First-principles data

MACE-MPA-0 (machine-learned potential) predicts that ZrPd₂Zn₂ (P4/mbm) has a formation energy of -0.49 eV/atom.
r2SCAN predicts that the Te_Se defect in Y₄AsP₂Se (P2/m) (1 in 4) has a lattice constant a of 7.046 Å, a lattice constant b of 4.064 Å, a lattice constant c of 7.071 Å, a mean distance from the doped site to its 6 nearest neighbours of 3.022 Å and a change in volume per atom of 1.337 %.
HSE06 gives a (101) film of TaAs₂ (about 10 Å thick) a work function of 4.79 eV.
mBEEF gives Zr substituting for V in TaVGe (Pnma) (25% Zr) a density of states within about 0.4 eV of the Fermi level of 0.395 states/eV per atom.
rVV10 predicts that CaSn₂O₃ (Pnma) has a bulk modulus of 31 GPa.
r2SCAN predicts that Au₇ZnIn₂Sb₂ (Fmmm) has a lattice constant a of 5.654 Å, a lattice constant b of 5.655 Å and a lattice constant c of 32.95 Å.
HSE06 gives the Cs_Rb defect (8-fold site) in Rb₄CdCl₆ (R3̄c) (1 in 16) a lattice constant a of 12.66 Å, a lattice constant c of 15.74 Å, a mean distance from the doped site to its 8 nearest neighbours of 3.522 Å and a change in volume per atom of 0.967 %.
r2SCAN predicts that I substituting for Cl in SrHOCl (P63mc) (1 in 8) has a substitution energy of 1.37 eV.
PET-OMat-S (machine-learned potential) predicts that the neutral V_Se defect (next to 2 Ti and 1 Zr) in a sheet of ordered Zr₀.₂₅Ti₀.₇₅Se₂ (36-atom cell, from the pure elements) has a formation energy of 1.50 eV.
HSE06 predicts that CsSiP2O7F (P21) has a lattice constant a of 4.570 Å, a lattice constant b of 8.114 Å and a lattice constant c of 9.733 Å.
rev-vdW-DF2 gives K₂LiAlP₂ (Ibam) a calculated widest gap near the Fermi level of 1.858 eV and a calculated gap between filled and empty levels of 1.858 eV.
SG4 predicts that a neutral Mg interstitial in Mg3CuAl3Ge2 (P31m) (27-atom cell, from the pure elements) (remark: doubtful: it includes the strain energy of another functional's geometry) has a formation energy of 2.53 eV.